compound, case, theory, remark, highest stable charge [e]
ferroelectric orthorhombic HfO2, Al–Y complex (Al_{Hf}–Y_{Hf}), HSE06, the host may rearrange around Al_Hf–Y_Hf(+2); shallow levels aren't counted, 2